Calculated properties

Formula, Symmetry, System, Functional, Remark, Result
HfMoS4, -, "two-dimensional (2D) nanosheet, on the lattice of TiMoS4", DFT-LDA, -, density of states within about 0.2 eV of the Fermi energy 0.516 states/eV per atom
AlNbCSi, R3m, on the lattice of VNbCSi, DFT (PBE), -, density of states within about 0.2 eV of the Fermi energy 0.291 states/eV per atom; mean Fermi velocity ⟨vF⟩ 5.836 10⁵ m/s
tetragonal aluminium antimonide (AlSb), "P4/nmm, #129", -, DFT-LDA, doubtful, density of states within about 0.2 eV of the Fermi energy 0.552 states/eV per atom; mean Fermi velocity ⟨vF⟩ 8.281 10⁵ m/s
hexagonal FeSbS4, "P-6m2, #187", -, r2SCAN meta-GGA, -, density of states within about 0.2 eV of the Fermi energy 0.400 states/eV per atom; spin polarization P close to the Fermi level -10.17 %; maximum spin magnetic moment on a single atom 2.584 Bohr magnetons
orthorhombic TaW4Nb3, "Cmmm, #65", +2.25% shear strain between [001] and [010], AM05, -, density of states within about 0.2 eV of the Fermi energy 0.662 states/eV per atom; total energy per atom referenced to zero strain 2.902 meV atom⁻¹; shearing stress (τ) 2.572 GPa
tetragonal HfNbN2, "P4/mmm, #123", -, DFT (PBE), -, density of states within about 0.2 eV of the Fermi energy 0.444 states/eV per atom; mean Fermi velocity ⟨vF⟩ 8.303 10⁵ m/s
CuHfF6, P-1, +3% shear strain between [100] and [010], DFT (PBEsol), -, density of states within about 0.2 eV of the Fermi energy 0.821 states/eV per atom; total energy per atom referenced to zero strain 1.343 meV atom⁻¹
tetragonal AlAgTe2, "P-421m, #113", -, LAK, -, density of states within about 0.2 eV of the Fermi energy 0.052 states/eV per atom
tetragonal CaPd2As2, "I4/mmm, #139", -1.5% biaxial strain in the (001) plane, DFT (PBEsol), -, density of states within about 0.2 eV of the Fermi energy 0.386 states/eV per atom; total energy per atom referenced to zero strain 3.103 meV atom⁻¹; mean in-plane stress (negative in compression) -1.740 GPa
ZrSnSe2Te2, -, two-dimensional (2D) nanosheet, r2SCAN meta-GGA, -, density of states within about 0.2 eV of the Fermi energy 0.260 states/eV per atom
orthorhombic Ba3LaPb2, "Immm, #71", -, DFT (PBE), -, density of states within about 0.2 eV of the Fermi energy 0.990 states/eV per atom
cubic WCu, "Pm-3m, #221", -, DFT-LDA, -, density of states within about 0.2 eV of the Fermi energy 1.138 states/eV per atom; mean Fermi velocity ⟨vF⟩ 3.935 10⁵ m/s
CoCuSn8, C222, -, DFT (PBEsol), -, density of states within about 0.2 eV of the Fermi energy 0.467 states/eV per atom
orthorhombic nickel monogermanide, "Pnma, #62", -1% biaxial strain in the (001) plane, DFT (PBEsol), -, density of states within about 0.2 eV of the Fermi energy 0.319 states/eV per atom; total energy per atom referenced to zero strain 1.740 meV atom⁻¹; mean in-plane stress (negative in compression) -2.148 GPa
tetragonal CuBiOTe, "P4/nmm, #129", -, DFT-LDA, -, density of states within about 0.2 eV of the Fermi energy 0.101 states/eV per atom
cubic AlTiO3, "Pm-3m, #221", at 4 GPa, DFT (PBEsol), -, density of states within about 0.2 eV of the Fermi energy 0.251 states/eV per atom
antiperovskite Fe3AlC, -, -, r2SCAN meta-GGA, -, density of states within about 0.2 eV of the Fermi energy 0.724 states/eV per atom; spin polarization P close to the Fermi level 1.25 %; maximum spin magnetic moment on a single atom 1.771 Bohr magnetons
hexagonal HfZrN2, "P-6m2, #187", +1% uniaxial strain along [1-100], WC, -, density of states within about 0.2 eV of the Fermi energy 0.260 states/eV per atom
rhombohedral Cd2NF, "R-3m, #166", +1% uniaxial strain along [0001], r2SCAN meta-GGA, -, density of states within about 0.2 eV of the Fermi energy 0.127 states/eV per atom
Cd2HfZrO6, Fm-3m, -, DFT (PBE), doubtful, density of states within about 0.2 eV of the Fermi energy 0.070 states/eV per atom
tetragonal Zr2Ge2TeO, "P4mm, #99", -, DFT-LDA, "doubtful: the average over energy may be far from the value at the Fermi level itself, and can even change the other way", density of states within about 0.2 eV of the Fermi energy 0.169 states/eV per atom
La2RuAlO6, P4/mmm, at 3 GPa, r2SCAN meta-GGA, -, density of states within about 0.2 eV of the Fermi energy 0.164 states/eV per atom; spin polarization P close to the Fermi level -86.02 %; maximum spin magnetic moment on a single atom 0.760 Bohr magnetons
orthorhombic LiInOTe, "Pmm2, #25", +0.8% biaxial strain in the (001) plane, PBEsol+D3, -, density of states within about 0.2 eV of the Fermi energy 0.228 states/eV per atom; mean Fermi velocity ⟨vF⟩ 4.476 10⁵ m/s
ZrSnSe4, -, "two-dimensional (2D) nanosheet, -1.2% biaxial strain in its plane", RPBE, -, density of states within about 0.2 eV of the Fermi energy 0.192 states/eV per atom
CrS2, P-3m1, +1.2% uniaxial strain along [1-100], rev-vdW-DF2, -, density of states within about 0.2 eV of the Fermi energy 0.665 states/eV per atom; mean Fermi velocity ⟨vF⟩ 2.690 10⁵ m/s; spin polarization P close to the Fermi level 85.50 %; maximum spin magnetic moment on a single atom 2.310 Bohr magnetons; total energy per atom referenced to zero strain 0.825 meV atom⁻¹; uniaxial stress σ (positive in tension) 1.292 GPa
tetragonal La2ScRuO6, "P4/mmm, #123", -, DFT (PBE), -, density of states within about 0.2 eV of the Fermi energy 0.293 states/eV per atom
MoCrC2, P63/mmc, -, WC, "doubtful: the average over energy may be far from the value at the Fermi level itself, and can even change the other way", density of states within about 0.2 eV of the Fermi energy 0.311 states/eV per atom
trigonal NbTi2O6, "P-3m1, #164", -, DFT (PBE), -, density of states within about 0.2 eV of the Fermi energy 0.589 states/eV per atom; spin polarization P close to the Fermi level 93.22 %; maximum spin magnetic moment on a single atom 0.264 Bohr magnetons
Sn2Si, Imma, +1% uniaxial strain along [010], SCAN, -, density of states within about 0.2 eV of the Fermi energy 0.069 states/eV per atom
orthorhombic Ag4CuAuIn2, "Pmm2, #25", -, WC, -, density of states within about 0.2 eV of the Fermi energy 0.318 states/eV per atom
Ti2P2As3I3, Cm, +1.5% uniaxial strain along [010], DFT (PBE), -, density of states within about 0.2 eV of the Fermi energy 0.437 states/eV per atom
PtNiSi, F-43m, -, DFT (PBE), -, density of states within about 0.2 eV of the Fermi energy 0.533 states/eV per atom; mean Fermi velocity ⟨vF⟩ 5.502 10⁵ m/s